{"compound": "CuHfGe", "space_group": "No. 62", "method": "r2SCAN", "bulk modulus [GPa]": 153}
{"compound": "Pt2GaSn", "space_group": "P-6m2", "method": "r2SCAN", "bulk modulus [GPa]": 150}
{"compound": "MoTiCa2O6", "space_group": "No. 2", "method": "r²SCAN+U", "bulk modulus [GPa]": 185}
{"compound": "BaAu2SiSe3S", "space_group": "P1", "method": "r²SCAN+rVV10", "bulk modulus [GPa]": 35}